First-principles data

At the r2SCAN+rVV10 level, HfO2:Sc (6.25 cat%) in the monoclinic P21/c phase with compensating V_O on 1.56% of sites (in-plane lattice fixed to the polar phase's (001) plane at -2% biaxial strain, most stable orientation of this phase, one Hf30Sc2O63 special quasirandom structure) shows a lattice angle β of 98.1 degrees, a V/N_cation of 33.25 Å^3 and a half the trace of the in-plane stress tensor (tensile positive) of -10.0 GPa.
According to r2SCAN+rVV10, ZrO2:Cd (9.38 cat%) in the monoclinic P21/c phase with compensating V_O on 4.69% of sites (relaxed lattice parameters and positions (zero stress), one Zr29Cd3O61 SQS, no configurational averaging) has a lattice angle β of 98.3 degrees and a V/N_cation of 35.29 Å^3.
At the r2SCAN+rVV10 level, m-phase HfO2 with P21/c symmetry (on a (001) polar-phase template at -3% epitaxial strain, each phase in its own minimum-energy orientation) shows a lattice angle β of 97.7 degrees, a V/N_cation of 32.90 Å^3 and a half the trace of the in-plane stress tensor (tensile positive) of -15.1 GPa.
At the r2SCAN+rVV10 level, Hf0.5Zr0.5O2:Cd (3.12 cat%) in the monoclinic P21/c phase with compensating V_O on 1.56% of sites (relaxed lattice parameters and positions (zero stress), one Zr16Hf15CdO63 SQS, no configurational averaging) shows a lattice angle β of 99.3 degrees and a V/N_cation of 34.80 Å^3.
At the r2SCAN+rVV10 level, monoclinic (P21/c) Hf0.5Zr0.5O2 with Ca on 6.25% of the cation sites and compensating vacancies on 3.12% of the O sites (clamped to the polar phase's (001) plane at -2% biaxial strain, in its own lowest orientation, one quasi-random Hf15Zr15Ca2O62 cell) shows a lattice angle β of 97.8 degrees, a V/N_cation of 33.87 Å^3 and a half the trace of the in-plane stress tensor (tensile positive) of -9.5 GPa.
According to r2SCAN+rVV10, monoclinic (P21/c) Hf0.5Zr0.5O2 with Ti on 12.5% of the cation sites (stress-free, one quasi-random Hf14Zr14Ti4O64 cell) has a lattice angle β of 99.2 degrees and a V/N_cation of 33.97 Å^3.
At the r2SCAN+rVV10 level, ZrO2:Fe (6.25 cat%) in the monoclinic P21/c phase with compensating V_O on 1.56% of sites (relaxed lattice parameters and positions (zero stress), one Zr30Fe2O63 SQS, no configurational averaging) shows a lattice angle β of 99.2 degrees, a V/N_cation of 34.89 Å^3 and a net spin magnetization per simulation cell (FM initial moments) of 10 μ_B.
According to r2SCAN+rVV10, monoclinic (P21/c) Hf0.5Zr0.5O2 with La on 3.12% of the cation sites, Ga on 3.12% of the cation sites and compensating vacancies on 1.56% of the O sites (stress-free, one quasi-random Hf15Zr15LaGaO63 cell) has a lattice angle β of 98.8 degrees and a V/N_cation of 34.82 Å^3.
According to r2SCAN+rVV10, HfO2:Ca (6.25 cat%) in the monoclinic P21/c phase with compensating V_O on 3.12% of sites (in-plane lattice fixed to the polar phase's (001) plane at -2% biaxial strain, most stable orientation of this phase, one Hf30Ca2O62 special quasirandom structure) has a lattice angle β of 97.8 degrees, a V/N_cation of 33.60 Å^3 and a half the trace of the in-plane stress tensor (tensile positive) of -9.6 GPa.
At the r2SCAN+rVV10 level, ZrO2 with the monoclinic P21/c structure and dual cation substitution by Si (6.25%) and Sn (6.25%) (relaxed lattice parameters and positions (zero stress), one Zr28Si2Sn2O64 SQS, no configurational averaging) (remark: the monoclinic phase is strongly distorted; a more distorted form of the stress-free monoclinic phase is lower) shows a lattice angle β of 98.4 degrees and a V/N_cation of 34.76 Å^3.
At the r2SCAN+rVV10 level, P21/c ZrO2 co-doped with 6.25% Y and 3.12% Ti on the cation sublattice, charge-compensated by vacancies on 1.56% of O sites (relaxed lattice parameters and positions (zero stress), one Zr29Y2TiO63 SQS, no configurational averaging) shows a lattice angle β of 99.2 degrees and a V/N_cation of 35.29 Å^3.
According to r2SCAN+rVV10, ZrO2:Sc (6.25 cat%) in the monoclinic P21/c phase with compensating V_O on 1.56% of sites (in-plane lattice fixed to the polar phase's (001) plane at 0% biaxial strain, most stable orientation of this phase, one Zr30Sc2O63 special quasirandom structure) has a lattice angle β of 98.6 degrees, a V/N_cation of 34.78 Å^3 and a half the trace of the in-plane stress tensor (tensile positive) of -0.9 GPa.
According to r2SCAN+rVV10, ZrO2 with the monoclinic P21/c structure and dual cation substitution by Sr (3.12%) and W (3.12%) (relaxed lattice parameters and positions (zero stress), one Zr30SrWO64 SQS, no configurational averaging) has a lattice angle β of 98.9 degrees and a V/N_cation of 35.13 Å^3.
At the r2SCAN+rVV10 level, Hf0.5Zr0.5O2:Si (18.8 cat%) in the monoclinic P21/c phase (relaxed lattice parameters and positions (zero stress), one Hf13Zr13Si6O64 SQS, no configurational averaging) (remark: the monoclinic phase is strongly distorted) shows a lattice angle β of 96.8 degrees and a V/N_cation of 33.59 Å^3.
At the r2SCAN+rVV10 level, monoclinic (P21/c) Hf0.5Zr0.5O2 with Te on 12.5% of the cation sites (stress-free, one quasi-random Hf14Zr14Te4O64 cell) shows a lattice angle β of 99.1 degrees and a V/N_cation of 35.51 Å^3.
According to r2SCAN+rVV10, oxygen-deficient m-HfO2, S.G. P21/c, 1.56% of the oxygen sublattice vacant without charge compensation (σ = 0, Hf32O63 supercell) has a lattice angle β of 99.2 degrees and a V/N_cation of 34.17 Å^3.
At the r2SCAN+rVV10 level, ZrO2 with the monoclinic P21/c structure and dual cation substitution by La (3.12%) and Ta (3.12%) (relaxed lattice parameters and positions (zero stress), one Zr30LaTaO64 SQS, no configurational averaging) shows a lattice angle β of 98.9 degrees and a V/N_cation of 35.22 Å^3.
According to r2SCAN+rVV10, ZrO2 with the monoclinic P21/c structure and dual cation substitution by Y (12.5%) and Mo (6.25%) (relaxed lattice parameters and positions (zero stress), one Zr26Y4Mo2O64 SQS, no configurational averaging) has a lattice angle β of 98.9 degrees and a V/N_cation of 35.33 Å^3.
At the r2SCAN+rVV10 level, ZrO2 with the monoclinic P21/c structure and dual cation substitution by Sc (3.12%) and Nb (3.12%) (relaxed lattice parameters and positions (zero stress), one Zr30ScNbO64 SQS, no configurational averaging) shows a lattice angle β of 99.1 degrees and a V/N_cation of 34.88 Å^3.
According to r2SCAN+rVV10, monoclinic (P21/c) ZrO2 with Sr on 6.25% of the cation sites and compensating vacancies on 3.12% of the O sites (stress-free, one quasi-random Zr30Sr2O62 cell) has a lattice angle β of 98.4 degrees and a V/N_cation of 35.65 Å^3.
At the r2SCAN+rVV10 level, oxygen-deficient monoclinic ZrO2 (P21/c) with La at a cation fraction of 12.5%, compensating vacancies at 3.12% of the oxygen positions and plane-by-plane dopant filling of contiguous cation planes normal to the polar cell's b axis (σ = 0, Zr28La4O62 supercell) shows a lattice angle β of 97.3 degrees and a V/N_cation of 36.25 Å^3.
At the r2SCAN+rVV10 level, ZrO2:Lu (6.25 cat%) in the monoclinic P21/c phase with compensating V_O on 1.56% of sites (in-plane lattice fixed to the polar phase's (001) plane at -2% biaxial strain, most stable orientation of this phase, one Zr30Lu2O63 special quasirandom structure) shows a lattice angle β of 97.8 degrees, a V/N_cation of 34.20 Å^3 and a half the trace of the in-plane stress tensor (tensile positive) of -9.5 GPa.
At the r2SCAN+rVV10 level, ZrO2 with the monoclinic P21/c structure and dual cation substitution by Sc (6.25%) and Mo (3.12%) (relaxed lattice parameters and positions (zero stress), one Zr29Sc2MoO64 SQS, no configurational averaging) shows a lattice angle β of 99.2 degrees and a V/N_cation of 34.82 Å^3.
According to r2SCAN+rVV10, P21/c Hf0.5Zr0.5O2 co-doped with 3.12% La and 3.12% Sc on the cation sublattice, charge-compensated by vacancies on 1.56% of O sites (relaxed lattice parameters and positions (zero stress), one Hf15Zr15LaScO63 SQS, no configurational averaging) has a lattice angle β of 99.0 degrees and a V/N_cation of 34.89 Å^3.
At the r2SCAN+rVV10 level, P21/c Hf0.5Zr0.5O2 co-doped with 6.25% Gd and 3.12% Ce on the cation sublattice, charge-compensated by vacancies on 1.56% of O sites (relaxed lattice parameters and positions (zero stress), one Zr15Hf14Gd2CeO63 SQS, no configurational averaging) shows a lattice angle β of 99.2 degrees and a V/N_cation of 35.47 Å^3.
At the r2SCAN+rVV10 level, monoclinic (P21/c) Hf0.5Zr0.5O2 (clamped to the polar phase's (011) plane at -2% biaxial strain, in its own lowest orientation, one quasi-random Hf16Zr16O64 cell) shows a lattice angle β of 96.6 degrees, a V/N_cation of 35.35 Å^3 and a half the trace of the in-plane stress tensor (tensile positive) of 4.3 GPa.
According to r2SCAN+rVV10, monoclinic (P21/c) HfO2 with Si on 6.25% of the cation sites and Ce on 6.25% of the cation sites (stress-free, one quasi-random Hf28Si2Ce2O64 cell) has a lattice angle β of 98.3 degrees and a V/N_cation of 34.70 Å^3.
According to r2SCAN+rVV10, ZrO2:Nd (6.25 cat%) in the monoclinic P21/c phase with compensating V_O on 1.56% of sites (in-plane lattice fixed to the polar phase's (001) plane at +2% biaxial strain, most stable orientation of this phase, one Zr30Nd2O63 special quasirandom structure) has a lattice angle β of 99.2 degrees, a V/N_cation of 35.81 Å^3 and a half the trace of the in-plane stress tensor (tensile positive) of -0.1 GPa.
According to r2SCAN+rVV10, monoclinic (P21/c) HfO2 with Y on 3.12% of the cation sites and Ta on 3.12% of the cation sites (stress-free, one quasi-random Hf30YTaO64 cell) has a lattice angle β of 99.2 degrees and a V/N_cation of 34.33 Å^3.
According to r2SCAN+rVV10, monoclinic (P21/c) HfO2 with Ga on 18.8% of the cation sites and compensating vacancies on 4.69% of the O sites (stress-free, one quasi-random Hf26Ga6O61 cell) has a lattice angle β of 99.3 degrees and a V/N_cation of 33.69 Å^3.
According to r2SCAN+rVV10, P21/c ZrO2 co-doped with 12.5% La and 6.25% Ge on the cation sublattice, charge-compensated by vacancies on 3.12% of O sites (relaxed lattice parameters and positions (zero stress), one Zr26La4Ge2O62 SQS, no configurational averaging) has a lattice angle β of 98.5 degrees and a V/N_cation of 35.87 Å^3.
At the r2SCAN+rVV10 level, monoclinic (P21/c) Hf0.5Zr0.5O2 with Fe on 12.5% of the cation sites and compensating vacancies on 3.12% of the O sites (stress-free, one quasi-random Hf14Zr14Fe4O62 cell) shows a lattice angle β of 99.2 degrees, a V/N_cation of 34.38 Å^3 and a net spin magnetization per simulation cell (FM initial moments) of 20 μ_B.